- ZrO2 (Pca21), Sr on Zr's site: r2SCAN meta-GGA (remark: this charge state isn't settled) d_min(Sr–O), q = +2 2.26 angstrom, Sr off-site displacement, q = +2 0.26 angstrom, d_min(Sr–O), q = +1 2.25 angstrom, Sr off-site displacement, q = +1 0.08 angstrom